First-principles data

We ran r²SCAN on Sn2ZnYb2Li (space group P-6m2) and found that its volumetric mass density is 7.78 g/cc, its E_coh per atom is 2.87 eV/atom and its DOS(EF) is 1.288 per eV per atom.